DFT results

Within r2SCAN+rVV10 with HSE06 band edges, P3121 Se(10-10) on P63/mmc SrAgP(0001) is found to have a valence offset (film less substrate) of -0.384 eV and a conduction offset (film less substrate) of 0.248 eV.
Within r2SCAN+rVV10 with HSE06 band edges, I4/mmm SrO2(001) on F-43m ZnS(100) is found to have a valence offset (film less substrate) of -0.622 eV and a conduction offset (film less substrate) of 0.679 eV.
rhombohedral ZnTiO3 (0001) on a hexagonal WS2 (0001) substrate was studied in r2SCAN+rVV10 with HSE06 band edges, where its valence offset (film less substrate) equals -0.738 eV and its conduction offset (film less substrate) equals 2.52 eV.
Within r2SCAN+rVV10 with HSE06 band edges, tetragonal BaCu2O2 (100) on a hexagonal MoSe2 (0001) substrate is found to have a valence offset (film less substrate) of 0.318 eV and a conduction offset (film less substrate) of 1.50 eV.
Within r2SCAN+rVV10 with HSE06 band edges, trigonal SnSe2 (0001) on a hexagonal BaAgP (0001) substrate is found to have a valence offset (film less substrate) of -1.28 eV and a conduction offset (film less substrate) of -0.742 eV.
Within r2SCAN+rVV10 with HSE06 band edges, I4/mmm Ba3In2O6(001) on Fm-3m CaSe(100) is found to have a valence offset (film less substrate) of -1.98 eV and a conduction offset (film less substrate) of -2.71 eV.
Within r2SCAN+rVV10 with HSE06 band edges, orthorhombic CaSnO3 (001) on a tetragonal AlInAs2 (100) [zincblende (110)] substrate is found to have a valence offset (film less substrate) of -3.45 eV and a conduction offset (film less substrate) of -0.643 eV.
Within r2SCAN+rVV10 with HSE06 band edges, orthorhombic PtF4 (100) on a cubic AlP (110) substrate is found to have a valence offset (film less substrate) of -1.13 eV and a conduction offset (film less substrate) of -0.0909 eV.
Within r2SCAN+rVV10 with HSE06 band edges, InSe (0001) [P-6m2] on an orthorhombic Cs2P3 (111) substrate is found to have a valence offset (film less substrate) of -1.10 eV and a conduction offset (film less substrate) of -1.39 eV.
Within r2SCAN+rVV10 with HSE06 band edges, R-3m Sr3P2O8(0001) on P-3m1 BaMg2Sb2(0001) is found to have a valence offset (film less substrate) of -3.55 eV and a conduction offset (film less substrate) of 2.82 eV.
orthorhombic TaVO5 (010) on an orthorhombic Cu2ZnSiS4 (010) substrate was studied in r2SCAN+rVV10 with HSE06 band edges, where its valence offset (film less substrate) equals -2.64 eV and its conduction offset (film less substrate) equals -1.84 eV.
rhombohedral Bi2Te2Se (0001) on a trigonal Ag2BaS2 (0001) substrate was studied in r2SCAN+rVV10 with HSE06 band edges, where its valence offset (film less substrate) equals -0.285 eV and its conduction offset (film less substrate) equals -1.98 eV.
cubic AlP (110) on a tetragonal MgGeAs2 (100) substrate was studied in r2SCAN+rVV10 with HSE06 band edges, where its valence offset (film less substrate) equals -0.627 eV and its conduction offset (film less substrate) equals 0.126 eV.
cubic CaO (100) on a cubic YPtSb (100) substrate was studied in r2SCAN+rVV10 with HSE06 band edges, where its valence offset (film less substrate) equals -2.49 eV and its conduction offset (film less substrate) equals 2.18 eV.
P-3m1 MgI2(0001) on R-3m Cs2O(0001) was studied in r2SCAN+rVV10 with HSE06 band edges, where its valence offset (film less substrate) equals -3.52 eV and its conduction offset (film less substrate) equals -1.64 eV.
Within r2SCAN+rVV10 with HSE06 band edges, orthorhombic La3TaO7 (110) on a rhombohedral KLuS2 (0001) substrate is found to have a valence offset (film less substrate) of -0.127 eV and a conduction offset (film less substrate) of 1.52 eV.
Within r2SCAN+rVV10 with HSE06 band edges, orthorhombic Si2CN4 (100) on a hexagonal CdS (11-20) substrate is found to have a valence offset (film less substrate) of -0.311 eV and a conduction offset (film less substrate) of 3.27 eV.
Within r2SCAN+rVV10 with HSE06 band edges, tetragonal Si3Ge (112) [diamond structure (110)] on a HfO2 (010) [Pbca] substrate is found to have a valence offset (film less substrate) of 5.01 eV and a conduction offset (film less substrate) of -0.171 eV.
Within r2SCAN+rVV10 with HSE06 band edges, tetragonal OsAl2 (101) on a monoclinic Ga2O3 (100) substrate is found to have a valence offset (film less substrate) of 3.68 eV and a conduction offset (film less substrate) of 0.543 eV.
Within r2SCAN+rVV10 with HSE06 band edges, orthorhombic Cu2ZnSiS4 (010) on a cubic NaI (110) substrate, fit 2 is found to have a valence offset (film less substrate) of 0.957 eV and a conduction offset (film less substrate) of -0.812 eV.
monoclinic Al2O3 (100) on a cubic Ge (110) substrate, fit 2 was studied in r2SCAN+rVV10 with HSE06 band edges, where its valence offset (film less substrate) equals -2.86 eV and its conduction offset (film less substrate) equals 3.10 eV. Experimentally, the interface of Ge with Al2O3 has a conduction band offset of 2.1 eV (Al2O3's edge is the higher, film, ALD oxide, threshold extrapolated to zero field, Ge gap subtracted, internal photoemission).
orthorhombic Cu2ZnSiS4 (010) on a 6H SiC (10-10) substrate was studied in r2SCAN+rVV10 with HSE06 band edges, where its valence offset (film less substrate) equals 0.676 eV and its conduction offset (film less substrate) equals 0.462 eV.
Within r2SCAN+rVV10 with HSE06 band edges, rhombohedral NiBr2 (0001) on a cubic Ge (111) substrate is found to have a valence offset (film less substrate) of -2.13 eV and a conduction offset (film less substrate) of 0.480 eV.
cubic Co3O4 (110) on an orthorhombic Bi2Al4O9 (010) substrate, fit 2 was studied in r2SCAN+rVV10 with HSE06 band edges, where its valence offset (film less substrate) equals 1.64 eV and its conduction offset (film less substrate) equals 0.980 eV.
cubic Rb2O (111) on a tetragonal MgF2 (101) substrate was studied in r2SCAN+rVV10 with HSE06 band edges, where its valence offset (film less substrate) equals 7.96 eV and its conduction offset (film less substrate) equals 1.08 eV.
orthorhombic MoO3 (100) on a cubic Si (110) substrate, fit 4 was studied in r2SCAN+rVV10 with HSE06 band edges, where its valence offset (film less substrate) equals -2.68 eV and its conduction offset (film less substrate) equals -0.588 eV.
Within r2SCAN+rVV10 with HSE06 band edges, orthorhombic Au2O3 (110) on an orthorhombic CsPbBr3 (010) substrate is found to have a valence offset (film less substrate) of -2.00 eV and a conduction offset (film less substrate) of -1.16 eV.
cubic CdSe (100) on a cubic Ge (100) substrate was studied in r2SCAN+rVV10 with HSE06 band edges, where its valence offset (film less substrate) equals -1.37 eV and its conduction offset (film less substrate) equals -0.653 eV. Experimentally, the interface of Ge with CdSe has a valence band offset of 1.3 eV (Ge's edge is the higher, photoemission) and a conduction band offset of 0.23 eV (Ge's edge is the higher, amorphous Ge on cleaved CdSe, staggered gaps, photoemission).
Within r2SCAN+rVV10 with HSE06 band edges, orthorhombic GdAlO3 (001) on an orthorhombic CsS (101) substrate, fit 3 (remark: 4f levels left out) is found to have a valence offset (film less substrate) of -1.10 eV and a conduction offset (film less substrate) of 3.03 eV.
Within r2SCAN+rVV10 with HSE06 band edges, Fm-3m Na2O(110) on Fd-3m Si(110), fit 4 is found to have a valence offset (film less substrate) of -3.29 eV and a conduction offset (film less substrate) of -0.809 eV.
orthorhombic NdGaO3 (110) on an orthorhombic FeP2 (010) substrate was studied in r2SCAN+rVV10 with HSE06 band edges (remark: 4f levels left out), where its valence offset (film less substrate) equals -2.23 eV and its conduction offset (film less substrate) equals 1.83 eV.
Within r2SCAN+rVV10 with HSE06 band edges, F-43m BeTe(110) on P63/mmc BN(0001) is found to have a valence offset (film less substrate) of 1.43 eV and a conduction offset (film less substrate) of -1.70 eV.